Relaxed structures from a DFT study of Be on Ga's site at the As core of the Lomer edge dislocation in GaAs (F-43m)

They can include metastable forms and reference structures, such as a clean host or a free molecule. Learned potentials proposed many of the starting structures, and made any amorphous part.

The defect in the dipole's cell (As280BeGa279, charge +1), relaxed in r2SCAN:
560
Lattice="19.9079 -20.1493 -2.0116 19.9108 20.1493 1.9971 0 0 16.0337" pbc="T T T"
Ga 19.941 -18.001 -0.01
As 22.039 -16.565 -0.012
As 18.066 -16.508 -0.011
Ga 24.438 -12.286 -0.012
Ga 20.447 -12.25 -0.012
Ga 16.551 -12.139 -0.011
Ga 12.627 -11.987 -0.018
As 26.516 -10.886 -0.011
As 18.538 -10.751 -0.01
As 22.46 -10.812 -0.012
As 10.616 -10.67 -0.007
As 14.635 -10.68 -0.013
Ga 8.619 -6.673 -0.002
Ga 12.603 -6.674 -0.009
Ga 16.513 -6.563 -0.01
Ga 20.387 -6.475 -0.01
Ga 24.396 -6.463 -0.011
Ga 28.477 -6.375 -0.011
Ga 32.576 -6.376 -0.011
As 10.616 -5.365 -0.004
As 6.713 -5.226 -0.001
As 14.514 -5.224 -0.007
As 18.37 -5.035 -0.009
As 22.333 -5.023 -0.01
As 26.37 -4.967 -0.013
As 34.686 -4.973 -0.013
As 30.526 -4.85 -0.012
Ga 9.389 -1.244 -0.004
Ga 11.824 -1.246 -0.001
Ga 5.539 -0.825 -0.002
Ga 15.681 -0.823 -0.006
Ga 1.526 -0.742 -0.001
Ga 19.706 -0.739 -0.008
Ga 23.753 -0.687 -0.011
Ga 37.306 -0.693 -0.015
Ga 27.883 -0.561 -0.014
Ga 33.197 -0.603 -0.017
Ga 28.795 2.671 1.937
As 19.545 -19.401 1.995
Ga 18.29 -15.094 1.993
Ga 22.259 -15.142 1.993
As 20.329 -13.671 1.993
As 24.349 -13.74 1.992
As 16.474 -13.515 1.994
Ga 18.545 -9.36 1.994
Ga 22.468 -9.366 1.993
Ga 26.509 -9.394 1.993
Ga 10.615 -9.331 1.996
Ga 14.635 -9.335 1.991
As 8.606 -8.014 2.002
As 12.629 -8.015 1.996
As 16.587 -7.933 1.994
As 20.483 -7.898 1.994
As 24.474 -7.926 1.993
As 28.516 -7.876 1.993
Ga 10.603 -4.035 2
Ga 6.827 -3.865 2.005
Ga 14.389 -3.864 1.996
Ga 18.173 -3.624 1.995
Ga 22.151 -3.592 1.994
Ga 26.246 -3.505 1.988
Ga 34.817 -3.515 1.991
Ga 30.524 -3.355 1.993
As 8.78 -2.52 1.999
As 12.438 -2.521 2.005
As 5.105 -2.216 2.002
As 16.119 -2.214 1.999
As 20.061 -2.145 1.996
As 24.075 -2.111 1.992
As 36.981 -2.115 1.989
As 28.242 -2.001 1.982
As 32.819 -2.017 1.989
Ga 8.18 1.905 2
Ga 13.038 1.903 2.003
Ga 4.048 2.097 2.002
Ga 17.179 2.094 2
Ga 21.203 2.147 1.996
Ga 25.15 2.21 1.985
Ga 35.911 2.209 1.985
Ga 32.241 2.684 1.971
As 10.614 3.1 2.001
As 6.238 3.462 1.999
As 14.99 3.454 2.005
As 19.102 3.578 2.002
As 23.081 3.64 1.997
As 26.782 3.945 1.982
As 34.269 3.935 1.986
As 30.516 4.29 1.977
Ga 8.603 7.716 2.001
Ga 12.632 7.715 2.001
Ga 16.704 7.858 2.002
Ga 20.697 7.893 2
Ga 24.601 7.995 1.985
Ga 28.51 8.166 1.984
As 10.618 9.239 2.001
As 14.628 9.26 2.001
As 18.684 9.329 2.002
As 22.613 9.386 1.996
As 26.506 9.473 1.996
Ga 24.626 13.583 1.998
Ga 16.753 13.68 2
Ga 20.757 13.669 1.999
As 18.812 15.121 1.998
As 22.771 15.11 1.998
Ga 19.943 -18.002 3.999
As 22.04 -16.565 3.997
As 18.068 -16.508 3.998
Ga 24.438 -12.286 3.997
Ga 20.448 -12.249 3.997
Ga 16.551 -12.142 3.999
Ga 12.633 -11.979 4.001
As 26.516 -10.886 3.997
As 18.537 -10.752 3.998
As 22.461 -10.812 3.997
As 10.617 -10.668 4.003
As 14.64 -10.675 3.999
Ga 8.619 -6.674 4.007
Ga 12.603 -6.675 3.999
Ga 16.512 -6.565 3.999
Ga 20.387 -6.475 3.998
Ga 24.396 -6.464 3.996
Ga 28.476 -6.377 3.997
Ga 32.579 -6.379 3.997
As 10.616 -5.366 4.005
As 6.714 -5.226 4.008
As 14.514 -5.225 4.002
As 18.369 -5.037 4
As 22.332 -5.023 3.998
As 26.37 -4.966 3.993
As 34.687 -4.974 3.996
As 30.528 -4.854 3.996
Ga 9.389 -1.244 4.005
Ga 11.824 -1.246 4.007
Ga 5.54 -0.825 4.006
Ga 15.681 -0.824 4.003
Ga 1.527 -0.742 4.007
Ga 19.705 -0.741 4
Ga 23.75 -0.694 3.998
Ga 37.31 -0.696 3.993
Ga 27.843 -0.613 3.996
Ga 33.217 -0.613 3.993
As 7.74 0.521 4.003
As 13.483 0.517 4.009
As 3.667 0.694 4.005
As 17.563 0.691 4.005
As 21.6 0.748 4.002
As 25.638 0.825 3.997
As 35.42 0.823 3.992
As 29.279 1.365 3.978
As 31.764 1.357 3.99
Ga 10.616 4.631 4.005
Ga 6.405 4.907 4.004
Ga 14.824 4.902 4.007
Ga 18.882 5.002 4.005
Ga 22.855 5.05 4.001
Ga 26.685 5.302 3.989
Ga 34.369 5.306 3.99
Ga 30.524 5.573 3.986
As 8.583 6.209 4.005
As 12.65 6.207 4.006
As 16.792 6.401 4.008
As 20.815 6.471 4.006
As 24.671 6.633 4
As 28.519 6.844 3.997
As 32.532 6.841 3.992
Ga 10.619 10.746 4.005
Ga 14.637 10.753 4.005
Ga 18.677 10.776 4.005
Ga 22.601 10.78 4
Ga 26.504 10.817 3.999
As 16.671 12.218 4.004
As 20.662 12.243 4.002
As 24.553 12.215 4.002
As 12.629 12.272 4.004
Ga 22.964 16.521 4.002
Ga 18.997 16.553 4.002
As 21.08 18.002 4
As 19.545 -19.401 6.004
Ga 18.29 -15.094 6.003
Ga 22.258 -15.142 6.002
As 20.329 -13.671 6.001
As 24.348 -13.741 6.001
As 16.473 -13.516 6.004
Ga 18.545 -9.359 6.002
Ga 22.469 -9.366 6.001
Ga 26.509 -9.394 6.002
Ga 10.615 -9.33 6.009
Ga 14.635 -9.335 6.006
As 8.606 -8.014 6.012
As 12.63 -8.015 6.005
As 16.587 -7.933 6.005
As 20.483 -7.897 6.002
As 24.476 -7.924 6.002
As 28.516 -7.875 6.002
Ga 10.603 -4.035 6.008
Ga 6.827 -3.865 6.013
Ga 14.389 -3.864 6.004
Ga 18.172 -3.625 6.003
Ga 22.149 -3.593 6.003
Ga 26.239 -3.516 6.002
Ga 34.819 -3.518 6
Ga 30.527 -3.36 6.002
As 8.78 -2.52 6.007
As 12.438 -2.521 6.014
As 5.105 -2.216 6.01
As 16.118 -2.214 6.008
As 20.06 -2.145 6.005
As 24.073 -2.112 6.004
As 36.982 -2.115 5.998
As 28.236 -2.016 6.002
As 32.821 -2.018 5.999
Ga 8.18 1.905 6.008
Ga 13.038 1.903 6.012
Ga 4.049 2.097 6.01
Ga 17.178 2.093 6.009
Ga 21.201 2.145 6.006
Ga 25.144 2.205 6.005
Ga 35.915 2.209 5.997
Ga 28.795 2.684 6.001
Ga 32.253 2.683 6
As 10.614 3.1 6.01
As 6.239 3.462 6.008
As 14.989 3.454 6.013
As 19.102 3.578 6.011
As 23.079 3.639 6.008
As 26.775 3.942 6.003
As 34.276 3.938 5.998
As 30.525 4.287 6
Ga 8.603 7.716 6.009
Ga 12.632 7.715 6.01
Ga 16.703 7.858 6.011
Ga 20.695 7.893 6.01
Ga 24.592 8.006 6.006
Ga 28.51 8.171 6.002
As 10.618 9.239 6.009
As 14.628 9.26 6.01
As 18.683 9.329 6.011
As 22.606 9.392 6.009
As 26.504 9.476 6.006
Ga 24.626 13.582 6.007
Ga 16.754 13.679 6.008
Ga 20.76 13.666 6.008
As 18.814 15.12 6.006
As 22.772 15.109 6.006
Ga 19.941 -18.002 8.008
As 22.039 -16.565 8.006
As 18.066 -16.508 8.007
Ga 24.438 -12.286 8.005
Ga 20.447 -12.249 8.006
Ga 16.552 -12.139 8.008
Ga 12.627 -11.988 8.02
As 26.516 -10.886 8.006
As 18.538 -10.751 8.006
As 22.461 -10.812 8.005
As 10.616 -10.67 8.013
As 14.635 -10.681 8.01
Ga 8.619 -6.673 8.016
Ga 12.603 -6.673 8.008
Ga 16.514 -6.562 8.007
Ga 20.387 -6.475 8.007
Ga 24.396 -6.463 8.008
Ga 28.476 -6.376 8.006
Ga 32.578 -6.378 8.006
As 10.616 -5.365 8.013
As 6.714 -5.225 8.016
As 14.514 -5.224 8.01
As 18.37 -5.035 8.008
As 22.333 -5.023 8.008
As 26.37 -4.966 8.011
As 34.687 -4.973 8.006
As 30.528 -4.853 8.007
Ga 9.389 -1.244 8.013
Ga 11.824 -1.246 8.015
Ga 5.54 -0.825 8.015
Ga 15.681 -0.824 8.011
Ga 1.527 -0.742 8.016
Ga 19.705 -0.741 8.01
Ga 23.75 -0.694 8.01
Ga 37.31 -0.696 8.003
Ga 27.843 -0.614 8.009
Ga 33.217 -0.614 8.006
As 7.74 0.521 8.011
As 13.483 0.517 8.018
As 3.667 0.694 8.014
As 17.563 0.691 8.014
As 21.6 0.747 8.012
As 25.638 0.825 8.012
As 35.42 0.823 8.002
As 29.28 1.364 8.023
As 31.764 1.356 8.011
Ga 10.616 4.631 8.014
Ga 6.404 4.907 8.012
Ga 14.824 4.902 8.016
Ga 18.882 5.002 8.015
Ga 22.855 5.05 8.015
Ga 26.685 5.302 8.016
Ga 34.368 5.305 8.007
Ga 30.524 5.573 8.013
As 8.583 6.209 8.013
As 12.65 6.207 8.014
As 16.792 6.401 8.016
As 20.814 6.471 8.015
As 24.671 6.633 8.012
As 28.519 6.844 8.008
As 32.532 6.841 8.005
Ga 10.619 10.746 8.014
Ga 14.637 10.752 8.014
Ga 18.677 10.776 8.015
Ga 22.601 10.781 8.016
Ga 26.504 10.817 8.012
As 16.672 12.218 8.013
As 20.662 12.243 8.014
As 24.554 12.215 8.012
As 12.63 12.272 8.013
Ga 22.964 16.521 8.01
Ga 18.998 16.552 8.01
As 21.081 18.002 8.008
As 19.542 -19.401 10.012
Ga 18.29 -15.094 10.012
Ga 22.258 -15.142 10.01
As 20.329 -13.672 10.01
As 24.349 -13.741 10.009
As 16.476 -13.513 10.011
Ga 18.545 -9.359 10.011
Ga 22.469 -9.366 10.01
Ga 26.509 -9.394 10.01
Ga 10.615 -9.33 10.017
Ga 14.638 -9.331 10.011
As 8.605 -8.013 10.02
As 12.63 -8.014 10.013
As 16.589 -7.93 10.011
As 20.484 -7.898 10.011
As 24.475 -7.926 10.011
As 28.516 -7.876 10.011
Ga 10.603 -4.035 10.017
Ga 6.827 -3.864 10.022
Ga 14.389 -3.863 10.013
Ga 18.173 -3.624 10.012
Ga 22.151 -3.592 10.012
Ga 26.247 -3.505 10.017
Ga 34.817 -3.515 10.01
Ga 30.523 -3.353 10.01
As 8.78 -2.52 10.015
As 12.438 -2.52 10.022
As 5.105 -2.216 10.019
As 16.119 -2.214 10.017
As 20.062 -2.145 10.015
As 24.075 -2.111 10.015
As 36.981 -2.114 10.008
As 28.242 -2 10.023
As 32.819 -2.016 10.011
Ga 8.18 1.905 10.017
Ga 13.038 1.903 10.02
Ga 4.048 2.097 10.018
Ga 17.179 2.094 10.017
Ga 21.203 2.147 10.016
Ga 25.15 2.21 10.023
Ga 35.911 2.21 10.009
Ga 32.241 2.684 10.029
As 10.614 3.1 10.018
As 6.238 3.462 10.016
As 14.99 3.454 10.022
As 19.102 3.578 10.02
As 23.08 3.639 10.019
As 26.782 3.945 10.024
As 34.27 3.935 10.011
As 30.516 4.29 10.022
Ga 8.603 7.716 10.018
Ga 12.632 7.715 10.018
Ga 16.704 7.858 10.02
Ga 20.697 7.893 10.02
Ga 24.601 7.995 10.027
Ga 28.51 8.166 10.02
As 10.618 9.239 10.018
As 14.628 9.26 10.018
As 18.684 9.329 10.019
As 22.613 9.386 10.021
As 26.506 9.473 10.016
Ga 24.626 13.583 10.016
Ga 16.754 13.68 10.017
Ga 20.758 13.669 10.017
As 18.813 15.122 10.015
As 22.771 15.11 10.015
Ga 28.796 2.671 10.065
Ga 19.937 -18 12.016
As 22.037 -16.565 12.014
As 18.059 -16.509 12.015
Ga 24.439 -12.286 12.013
Ga 20.448 -12.249 12.014
Ga 16.552 -12.139 12.016
Ga 12.635 -11.979 12.018
As 26.516 -10.886 12.014
As 18.539 -10.751 12.015
As 22.461 -10.812 12.014
As 10.617 -10.67 12.02
As 14.641 -10.674 12.015
Ga 8.619 -6.672 12.024
Ga 12.603 -6.674 12.016
Ga 16.513 -6.563 12.016
Ga 20.387 -6.475 12.015
Ga 24.396 -6.463 12.015
Ga 28.477 -6.374 12.014
Ga 32.576 -6.376 12.014
As 10.616 -5.365 12.022
As 6.713 -5.225 12.025
As 14.514 -5.224 12.019
As 18.37 -5.035 12.017
As 22.333 -5.023 12.016
As 26.37 -4.967 12.017
As 34.686 -4.973 12.014
As 30.526 -4.85 12.015
Ga 9.389 -1.243 12.022
Ga 11.824 -1.246 12.024
Ga 5.539 -0.825 12.023
Ga 15.681 -0.823 12.02
Ga 1.525 -0.741 12.024
Ga 19.706 -0.739 12.019
Ga 23.753 -0.688 12.019
Ga 37.304 -0.693 12.012
Ga 27.879 -0.559 12.019
Ga 33.198 -0.6 12.015
As 7.74 0.522 12.02
As 13.484 0.517 12.026
As 3.666 0.694 12.023
As 17.563 0.691 12.022
As 21.601 0.747 12.02
As 25.638 0.826 12.024
As 35.413 0.822 12.011
As 31.729 1.355 12.029
Ga 10.616 4.631 12.023
Ga 6.405 4.907 12.021
Ga 14.826 4.902 12.025
Ga 18.885 5.002 12.024
Ga 22.86 5.053 12.026
Ga 34.37 5.311 12.014
As 8.583 6.209 12.022
As 12.65 6.207 12.023
As 16.793 6.401 12.025
As 20.818 6.471 12.024
As 24.692 6.616 12.029
As 28.521 6.833 12.017
As 32.521 6.828 12.021
Ga 10.619 10.746 12.022
Ga 14.637 10.753 12.022
Ga 18.677 10.777 12.023
Ga 22.599 10.783 12.022
Ga 26.504 10.817 12.02
As 16.671 12.218 12.022
As 20.661 12.245 12.021
As 24.553 12.216 12.02
As 12.629 12.272 12.022
Ga 22.964 16.522 12.019
Ga 18.997 16.554 12.02
As 21.08 18.002 12.017
As 29.244 1.453 12.141
Ga 26.702 5.263 12.075
Ga 30.52 5.543 12.066
As 19.543 -19.401 14.02
Ga 18.289 -15.094 14.018
Ga 22.258 -15.142 14.018
As 20.329 -13.672 14.018
As 24.349 -13.741 14.017
As 16.475 -13.514 14.02
Ga 18.546 -9.359 14.019
Ga 22.469 -9.366 14.018
Ga 26.509 -9.393 14.018
Ga 10.615 -9.33 14.022
Ga 14.638 -9.331 14.019
As 8.606 -8.013 14.028
As 12.63 -8.014 14.021
As 16.589 -7.931 14.021
As 20.484 -7.897 14.02
As 24.475 -7.926 14.019
As 28.517 -7.875 14.019
Ga 10.603 -4.035 14.025
Ga 6.827 -3.865 14.03
Ga 14.389 -3.864 14.021
Ga 18.173 -3.624 14.021
Ga 22.152 -3.591 14.02
Ga 26.249 -3.503 14.019
Ga 34.814 -3.513 14.017
Ga 30.511 -3.349 14.018
As 8.78 -2.52 14.024
As 12.438 -2.521 14.031
As 5.104 -2.216 14.027
As 16.119 -2.214 14.025
As 20.061 -2.145 14.022
As 24.075 -2.111 14.021
As 36.979 -2.115 14.015
As 28.237 -1.999 14.019
As 32.815 -2.017 14.016
Ga 8.18 1.905 14.025
Ga 13.04 1.903 14.029
Ga 4.047 2.097 14.027
Ga 17.185 2.095 14.026
Ga 21.222 2.151 14.023
Ga 25.201 2.247 14.022
Ga 35.897 2.213 14.014
Be 28.833 2.692 14.017
Ga 32.221 2.709 14.018
As 10.615 3.1 14.027
As 6.238 3.462 14.024
As 14.993 3.454 14.03
As 19.112 3.577 14.028
As 23.105 3.641 14.025
As 26.955 3.846 14.02
As 34.259 3.942 14.015
As 30.391 4.188 14.017
Ga 8.604 7.716 14.026
Ga 12.632 7.715 14.027
Ga 16.704 7.858 14.028
Ga 20.696 7.894 14.027
Ga 24.594 8 14.023
Ga 28.51 8.164 14.019
As 10.618 9.239 14.026
As 14.628 9.26 14.027
As 18.683 9.329 14.027
As 22.608 9.391 14.025
As 26.505 9.473 14.023
Ga 24.626 13.583 14.024
Ga 16.753 13.68 14.025
Ga 20.758 13.669 14.025
As 18.813 15.121 14.024
As 22.771 15.11 14.023
As 29.245 1.453 15.893
As 7.74 0.522 16.028
As 13.484 0.517 16.035
As 3.666 0.694 16.031
As 17.563 0.691 16.031
As 21.601 0.747 16.027
As 25.64 0.825 16.019
As 35.413 0.821 16.017
As 31.73 1.353 16.006
Ga 10.616 4.631 16.03
Ga 6.405 4.907 16.029
Ga 14.826 4.902 16.032
Ga 18.885 5.002 16.03
Ga 22.86 5.054 16.024
Ga 26.702 5.263 15.965
Ga 34.37 5.31 16.016
Ga 30.519 5.543 15.968
As 8.583 6.209 16.03
As 12.65 6.207 16.031
As 16.794 6.401 16.033
As 20.818 6.471 16.031
As 24.692 6.616 16.017
As 28.521 6.833 16.021
As 32.521 6.828 16.01
Ga 10.618 10.747 16.03
Ga 14.636 10.753 16.03
Ga 18.676 10.777 16.031
Ga 22.599 10.783 16.029
Ga 26.504 10.817 16.025
As 16.671 12.218 16.03
As 20.661 12.245 16.029
As 24.553 12.216 16.028
As 12.629 12.273 16.03
Ga 22.964 16.522 16.027
Ga 18.996 16.554 16.028
As 21.08 18.002 16.026
